Calculated properties

r2SCAN run on CaBe13 (Fm-3c), (100) surface, ending in half a plane of Ca over 2 Be finished: surface energy = 2.0 J/m2
r2SCAN run on Y3NbO7 (-112) (P-1), outermost layer O, subsurface O and O finished: surface energy = 0.9 J/m2
r2SCAN run on SrGa4 (001) (I4/mmm), outermost layer a half layer of Sr, subsurface Ga finished: surface energy = 1.0 J/m2
r2SCAN run on U2Pt2In (P4/mbm), (110) surface, ending in half a plane of In over U finished: surface energy = 1.5 J/m2
r2SCAN run on Sr3Zn4Ge4 (100) (Immm), outermost layer Sr3Zn4Ge4, subsurface Sr3Zn4Ge4 finished: surface energy = 1.0 J/m2
r2SCAN run on La2Rh3Ir (0001) (R-3m), outermost layer a half layer of Ir, subsurface La finished: surface energy = 1.7 J/m2
r2SCAN run on CuNb3O8 (001) (P21/c), outermost layer O, subsurface O finished: surface energy = 0.7 J/m2
r2SCAN run on chalcopyrite CuAlSe2 (102) (I-42d), outermost layer CuAlSe2, subsurface CuAlSe2 finished: surface energy = 0.5 J/m2